First-principles data

Compound, Space group, Case, Theory, Remark, Result
adsorbate-free Co (0001) facet, -, "surface Co atom (bonded to 9 Co, and to Cl of the adsorbate; 0.1 Å above the adsorbate-free surface's top heavy atom; one of 4 alike) beside intact adsorbed HfCp2Cl2, θ = 1.19 nm⁻²", PBEsol ΔSCF on r2SCAN+rVV10 geometries, "its lab check passed, but had no case like this; its calibration, in a metal, may not carry over; about the mean of a spin-split line", "core-level Co 2p3/2 binding energy (from the Fermi level, calibrated to one measured line) 778.12 eV"
amorphous In-Ga oxide (In:Ga = 1:5), -, "Ga atom (bonded to 4 O; to 5 O without the defect; 3.65 Å from the defect) at interstitial H (charge -1; as a hydroxyl; nearest metals Ga at 2.4 Å, Ga at 2.6 Å, Ga at 2.7 Å, Ga at 2.7 Å and Ga at 2.8 Å)", r2SCAN, "not checked against measurements; a learned potential made the glass; metals trap two of the electrons, and in HSE06 such forms are almost never as stable as charge +1; without the cell's charged background, about 0.2 eV higher per unit of positive charge; with the core hole its sign may differ", initial-state Ga 1s binding-energy shift (relative to its element's mean in the defect-free film) 0.31 eV; initial-state Ga 1s binding-energy shift (relative to the same atom without the defect) 0.23 eV
bare AlN(10-10), -, "surface Al atom (bonded to 3 N, and to O of the adsorbate; level with the adsorbate-free surface's top heavy atom; Al-N 1.83 to 1.94 Å, Al-adsorbate O 1.90 Å) beside intact adsorbed CoCp(CO)2, coverage 1.08 per nm²", PBEsol ΔSCF on r2SCAN+rVV10 geometries, "its lab check passed, but had no case like this; its calibration, in a metal, may not carry over", "core-level Al 2p3/2 binding energy (from the vacuum level of the adsorbate-free surface, calibrated to one measured line) 78.74 eV"
bulk MnCl2, R-3m, etch reaction MnCl2(s) + 2 PF3(g) → MnCl2(PF3)2(g), rev-vdW-DF2//r2SCAN+rVV10, only r2SCAN+rVV10 has a lab check's verdict, overall reaction energy per atom removed 1.37 eV